When monoclinic Y8Pd2Au (C2/m) is calculated with r2SCAN meta-GGA, the elastic modulus c44 is 29.8 GPa, the elastic modulus c55 is 12.2 GPa, the elastic modulus c66 is 27.3 GPa, the elastic modulus c15 is -0.2 GPa, the elastic modulus c25 is -1.4 GPa and the elastic modulus c35 is -8.8 GPa.
When trigonal Cs2Tl4O7 (P-31m) is calculated with r2SCAN meta-GGA, the splitting of the top two valence bands is 0.00 eV.
When monoclinic TaW (C2/m) is calculated with r2SCAN meta-GGA, the shear modulus of elasticity is 89.9 GPa, the tensile modulus is 241 GPa, the transverse contraction ratio is 0.34, the ρ_calc is 18 g/cm³, the modulus of hydrostatic compression is 255 GPa and the universal anisotropy factor A_U is 0.07.
When tetragonal CaCoP (P4/nmm) is calculated with r²SCAN+rVV10, the net magnetization is 0.17 Bohr magnetons per atom.
When orthorhombic SrYCuSeS2 (Cmcm) is calculated with GW (G₀W₀@r²SCAN), the Z factor at the valence band edge is 0.74 and the Z_CBM is 0.79.
When cubic CdMnCr4S8 (F-43m) is calculated with r2SCAN meta-GGA, the VBM offset between the two spin channels is 0.35 eV and the conduction band edge splitting ΔE_c between spin channels is 0.01 eV.
When Y6PtO12 (R-3) is calculated with r2SCAN meta-GGA, the calculated E_gap is 0.00 eV.
We ran r²SCAN+U on triclinic PbVO(PO4) (P-1) and found that its absolute local spin moment on V including SOC is 1.53 μ_B.
When tetragonal Mn7GaN2 (P4/mmm) is calculated with r2SCAN meta-GGA (remark: metallic, and in good metals electrons carry most of the heat), the bulk modulus divided by modulus of rigidity is 1.53, the v_l is 5.92 km s⁻¹, the speed of sound (transverse waves) is 3.50 km s⁻¹, the mean acoustic wave velocity is 3.88 km s⁻¹, the T_Debye is 498 K and the amorphous limit of the lattice thermal conductivity is 1.3 W/m·K.
When triclinic C4H5IN4O2 (P-1) is calculated with r²SCAN+rVV10, the nearest-neighbour bond length d(C–H) is 1.09 Å, the nearest-neighbour bond length d(O–N) is 1.23 Å, the NN N–N separation is 1.30 Å, the nearest-neighbour bond length d(C–N) is 1.35 Å and the nearest-neighbour bond length d(C–I) is 2.06 Å.
When tetragonal Ba3ZrRuO7 (I4mm) is calculated with r2SCAN meta-GGA, the volume is 15.3 Å³ per atom.
We ran r²SCAN shifted to the HSE06 gap on Cu3OF5 (Pc) and found that its calculated offset of the absorption onset above the band gap is 0.06 eV, its direct absorption onset at α = 10 μm⁻¹ is 2.22 eV, its direct absorption coefficient at 589 nm is 0.00 per μm and its η_max of an ideal 0.5 μm thick solar cell (direct transitions only) is 18.9 %.